GGA-PBE gives Pt2Si3 (P63/mmc) a DOS within ~0.2 eV of E$_{F}$ of 0.309 states/eV per atom.

PBE+D3(BJ) gives a neutral W-on-Mo antisite in WMoS2Te2 (P3m1) (24-atom cell) an average displacement of first-nearest-neighbor atoms away from the defect site of 0.001 angstrom and a largest host-atom relaxation distance of 0.008 angstrom.